When interstitial F at the coincidence interface of tetragonal MoSi2(110) with Ti(0001) (one solute per 0.71 nm² of interface, lattice-matched at 4:9 surface cells with a 0.1° twist, mismatch strain of 2.8% and 2.5% taken up by Ti) is calculated with GGA-PBEsol (remark: the same calculation in r2SCAN missed its lab check; an idealized interface, with no sites tried inside the Ti; the conductor would break within itself first), the change in ideal work of separation per segregant atom, Rice-Wang thermodynamic model, segregant on the Ti fracture surface (negative if embrittling) is -2.25 eV.